Ag4Si in P-421c, (110) surface, 7.7 Å film / GGA-PBEsol / work function: 4.34 eV
Bi₂SbGaTe₆, tellurium-site arsenic (site 5 of 6) in a sheet, site fraction 1/12 / r²SCAN (remark: doubtful: the cells may differ in a second way, such as a distortion that only some of them made, so their differences needn't come from the stated change) / calculated widest gap near the Fermi level: 0.713 eV
SnIrCa in P31m, #157, neutral missing tin atom, 27-atom supercell, referenced to the pure elements / BEEF-vdW (remark: doubtful: it includes the strain energy of another functional's geometry) / formation energy: 2.06 eV
RhRb₃Cl₅F in Cm, #8 / HSE / formation energy: -1.77 eV/atom
Ca₄PBr₅ in C2/m, #12, (010)-oriented surface, thickness t = 8.3 Å / HSE / surface energy: 0.49 J/m2
MoPt2Ge3 in Pmc21 / PET-MAD-S 1.6 (machine-learned potential) / lowest optical phonon at the zone centre (negative if imaginary): 48.19 cm⁻¹
Pt₂Co₃Rh in P3̄m1, #164, (101̄0)-oriented surface, thickness t = 4.6 Å / SOGGA / density of states within about 0.2 eV of the Fermi level: 1.338 states/eV per atom / spin polarisation near the Fermi level: -56.72 % / largest spin moment on one atom: 2.029 μB
Co₅Fe in P4/mmm, #123 / GGA-PBEsol / net magnetic moment: 1.75 μB/atom
Ba2ZnAl in R3m, (11-20) surface, 8.9 Å film / r2SCAN+SOC / surface energy: 0.52 J/m2
chalcopyrite CdSnAs2 in I-42d / rev-vdW-DF2 / bulk modulus: 47 GPa
Pt₂RuO₆ in P3̄1m, #162 / r2SCAN+rVV10 / density: 9.473 g/cm³ / mean distance to the nearest neighbour: 2.012 Å / lattice constant a: 5.385 Å / lattice constant c: 4.099 Å / mean distance from Pt to its 6 nearest neighbours: 2.024 Å
6R-tantalum diselenide in R3m, #160, selenium-site iodine (site 3 of 4), site fraction 1/16 / DFT-LDA (remark: doubtful: it includes the strain energy of another functional's geometry) / substitution energy: -0.14 eV
Ag2Sn, (100) film, about 7 Å thick / N12 / density of states within about 0.2 eV of the Fermi level: 0.403 states/eV per atom
InCu₂SeS₂ in Cc, #9, (010)-oriented surface, thickness t = 5.8 Å / GGA-PBEsol / surface energy: 0.58 J/m2
Y4Ag2InGa in R-3m, neutral Y vacancy (14-fold site), 32-atom cell, from the pure elements / optPBE-vdW (remark: doubtful: it includes the strain energy of another functional's geometry) / formation energy: 1.76 eV
NaKRbSb in F4̄3m, #216, antimony-site tin, site fraction 1/8 / ωB97X (remark: doubtful) / calculated widest gap near the Fermi level: 4.635 eV / calculated gap between filled and empty levels: 4.635 eV
Ti3In3Al2 in P-62m, (10-10) surface, 12.8 Å film / HSE12s / calculated band gap: 0.00 eV
SnW₂S₄Se₂, sheet / r²SCAN (remark: doubtful) / electron affinity: 5.18 eV
IrRu₅W₂ in I4/mmm, #139, iridium-site copper, site fraction 1/4 / HSE12s / density of states within about 0.4 eV of the Fermi level: 0.582 states/eV per atom
Ga₂InB₂P₅ in R3m, #160, (112̄0)-oriented surface, thickness t = 3.6 Å / GGA-PBEsol / calculated smallest direct gap: 1.558 eV
GaPt₆Ti in P4/mmm, #123, neutral interstitial nitrogen, supercell size: 32 atoms / HLE17 / density of states within about 0.4 eV of the Fermi level: 0.497 states/eV per atom
MoTi₃Si₄ in Cmc2₁, #36, (110)-oriented surface, thickness t = 11.7 Å / HISS+SOC / calculated band gap: 0.00 eV
V4WIr5 in P4/mmm, (110) surface, 7.7 Å film / HISS / work function: 4.95 eV
BiInPt₂Ti₂ in I4̄2d, #122 / rMS-RPBEl (remark: doubtful: it includes the strain energy of another functional's geometry) / formation energy: -0.68 eV/atom